Computed values

Crystal	Space group	Case	Method	Remark	Result
Sc4CO3	Pm-3m	-	DFT (r2SCAN)	-	contrast of the reflectance between polarisations at 633 nm 0 points; mean ε2 of the transitions between bands from 800 to 2500 nm 11.1; mean absorption of a small sphere in water from 700 to 1350 nm 12.7 μm² per μm³; mean absorption of a small sphere in water from 400 to 700 nm 35.6 μm² per μm³
SnMoO4	Cmmm	-	DFT (r2SCAN)	the magnetic order is undecided	net moment 0.33 μB/atom
Li2B	Cmcm	(021) surface	r2SCAN+rVV10	-	work function 2.74 eV
SbOF2	P-1	-	HSE06+D3	-	volume 15.4 Å³/atom
rutile PtO2	P42/mnm	-	DFT (r2SCAN)	-	net moment 0.00 μB/atom
TiPd3Pt4	I4/mmm	-	DFT (r2SCAN)	-	volume 15.0 Å³/atom
Ca3InO4	Pm-3m	-	DFT (r2SCAN)	-	energy of formation -2.67 eV/atom
FeCo2Si6	Cmcm	(111) surface, spin-restricted	DFT (r2SCAN)	-	work function 4.98 eV
InHfTaO6	P42nm	temperature: 300	DFT (r2SCAN)	-	lattice thermal conductivity along c at 300 K by the Boltzmann equation in r2SCAN 12.79 W/(m K)
Cs2WSe4	Pnma	-	r2SCAN+rVV10	-	shear modulus 9 GPa; Young's modulus 22 GPa
monoclinic dysprosium oxide	-	(20-1) surface	DFT (r2SCAN)	-	surface energy 0.95 J/m2
LaMg3Pd2	P6/mmm	(11-21) surface	DFT (r2SCAN)	-	work function 3.33 eV